C11H8BrN3O in P-1, no. 2 / r2SCAN+rVV10 / calculated band gap 2.33 eV